r²SCAN run on tetragonal TiCoAl (space group #107), (100) face, 7.0 Å film finished: mean distance to the nearest neighbour = 2.379 Å, distance between the film's outermost nuclei = 5.997 Å, shortest distance between two atoms = 2.233 Å
HSE run on orthorhombic AcBr2I (space group #63), (010) face, 12.2 Å film finished: mean distance to the nearest neighbour = 3.240 Å, distance between the film's outermost nuclei = 11.35 Å, shortest distance between two atoms = 3.209 Å
GGA-PBEsol run on orthorhombic MoFe2B4 (space group #71), (001) face, 12.5 Å film finished: mean distance to the nearest neighbour = 1.938 Å, distance between the film's outermost nuclei = 10.82 Å, shortest distance between two atoms = 1.779 Å
GGA-PBEsol run on Nb3Pd, film with its surfaces parallel to the (010) planes, about 9 Å thick ({110} on the underlying cubic axes), with Zr for the outermost Nb finished: mean distance to the nearest neighbour = 2.749 Å, height between the outermost atoms = 7.082 Å, distance from a replaced site to the nearest atom of the rest of the film = 2.688 Å
r²SCAN run on tetragonal CrRu2Zn (space group #123), (110) face, 8.1 Å film finished: mean distance to the nearest neighbour = 2.455 Å, distance between the film's outermost nuclei = 6.640 Å, shortest distance between two atoms = 2.321 Å
GGA-PBEsol run on Na3HoCl6 (space group P21/c), (010) surface, 7.2 Å film finished: mean distance to the nearest neighbour = 2.628 Å, distance between the film's outermost nuclei = 6.857 Å, shortest distance between two atoms = 2.551 Å
r²SCAN run on orthorhombic Sc5Bi (space group #65), (100) face, 8.9 Å film finished: mean distance to the nearest neighbour = 3.114 Å, distance between the film's outermost nuclei = 6.776 Å, shortest distance between two atoms = 3.047 Å
r²SCAN run on trigonal CsRhSe2 (space group #164), (11-20) face, 7.7 Å film finished: mean distance to the nearest neighbour = 2.689 Å, distance between the film's outermost nuclei = 7.527 Å, shortest distance between two atoms = 2.367 Å
HSE run on hexagonal CsNiBr3 (space group #194), (11-20) face, 7.4 Å film finished: mean distance to the nearest neighbour = 2.759 Å, distance between the film's outermost nuclei = 6.949 Å, shortest distance between two atoms = 2.501 Å
r²SCAN run on trigonal La3In2Ga (space group #164), (10-10) face, 9.4 Å film finished: mean distance to the nearest neighbour = 3.201 Å, distance between the film's outermost nuclei = 7.516 Å, shortest distance between two atoms = 3.119 Å
r²SCAN run on tetragonal Ir2PdGa3 (space group #123), (101) face, 5.6 Å film finished: mean distance to the nearest neighbour = 2.462 Å, distance between the film's outermost nuclei = 4.398 Å, shortest distance between two atoms = 2.446 Å
GGA-PBEsol run on MgHfNi2Bi2 (space group I-42d), (110) surface, 8.7 Å film finished: mean distance to the nearest neighbour = 2.576 Å, distance between the film's outermost nuclei = 6.973 Å, shortest distance between two atoms = 2.446 Å